DFT results

Task: estimate the MS-PBEl result for Ca3SnPb2Se6 (C2/m).
Answer: formation energy referenced to the P4/mmm phases of CaPbSe₂ and CaSnSe₂ 0.711 meV atom⁻¹

Task: estimate the HSE06 hybrid DFT result for monoclinic Ca₃Sn₂PbSe₆ (C2/m, no. 12) (remark: doubtful: it includes the strain energy of another functional's geometry).
Answer: formation energy referenced to the P4/mmm phases of CaPbSe₂ and CaSnSe₂ 0.692 meV atom⁻¹